Calculated properties

| Compound | System | Theory | Remark | Result |
|---|---|---|---|---|
| the reaction CH3CH2CH2* → CH3CHCH2* + H* on Mo/N-terminated β-Mo2N(001) | - | r2SCAN+rVV10//rev-vdW-DF2 | not checked against measurements | reaction energy with each species adsorbed separately -0.39 eV |
| amorphous SiO2 with 4.1 OH/nm² | reaction [C4H10O3P]* + Mo(cht)(CO)3 → [C4H10O3P]Mo(cht)(CO)2* + CO (Mo(cht)(CO)3 = tricarbonyl(cycloheptatriene)molybdenum) at a full inhibitor layer of butylphosphonic acid (bound by BuPO3H2 + OH* → PC4H10O3* + H2O; 3.4 per nm²), A = 1.45 nm² per cell | ωB97M-V//r2SCAN+rVV10 | not checked against measurements; one patch of a glass that a learned potential made; the separated products may be too high; the slab has a lower form | reaction energy from the separated reactants to the separated products 0.80 eV |
| pristine wurtzite ZnO(10-10) | etch step *OH + *OH → *O + H2O(g) (H2O forming from OH and a neighbouring OH; once the site has reacted with 2 HCl), surface area of 1.34 nm² per cell | ωB97M-V//r2SCAN+rVV10 | not checked against measurements; the initial surface may have a lower form | ΔE to the separated products 2.35 eV; surface reaction energy before product desorption 1.18 eV |
| the reaction Ti(CH3CH(CH2)CH3)F3* → TiF3* + CH3CH(CH2)CH3* on Al-terminated Al3Ti(110) | - | RPBE//rev-vdW-DF2 | this method puts whole depositions too far uphill | reaction energy with each species adsorbed separately 0.32 eV |